Calculations on a (100)-oriented surface of hafnium nitride (Hf₅N₂) [C2/c] with DFT (LDA) yield a work function Φ of 3.40 eV.
With DFT-r2SCAN, we obtain for the (01-18) surface of Ta6Zn7 [R-3m] a work function Φ of 4.36 eV.
Calculations on the (114) surface of AuSn5Se4 [I4/mmm] with r²SCAN+rVV10 yield a work function Φ of 3.95 eV.
Calculations on a (100)-oriented surface of scandium bismuth telluride (Sc₂BiTe) [Pbcm] with DFT-PBEsol yield a work function Φ of 3.49 eV.
Calculations on the (010) surface of Sr2NiGe3 [Fmmm] (no spin) with DFT-PBEsol yield a work function Φ of 1.90 eV.
Calculations on rock-salt tin arsenide(110) with r²SCAN+rVV10 yield a work function Φ of 4.64 eV.
With DFT-r2SCAN, we obtain for a (211)-oriented surface of Sr₂Ag₂Al intermetallic [Immm] a work function Φ of 2.98 eV.
With r²SCAN+rVV10, we obtain for a (100)-oriented surface of zirconium tantalum carbide (ZrTa₂C) [Cmmm] a work function Φ of 4.53 eV.
With DFT-r2SCAN, we obtain for a (101)-oriented surface of holmium copper sulfide (Ho₂CuS) [Cmcm] a work function Φ of 3.02 eV.
Calculations on the (001) surface of Ti4Mo2Si5 [Ibam] with DFT-r2SCAN yield a work function Φ of 3.89 eV.
Calculations on a (321)-oriented surface of tantalum molybdenum silicide (TaMo₄Si₃) [I4/mcm] with DFT-r2SCAN yield a work function Φ of 4.32 eV.
With DFT-r2SCAN, we obtain for a (114)-oriented surface of PrGa₂Al₂ intermetallic [I4/mmm] a work function Φ of 3.73 eV.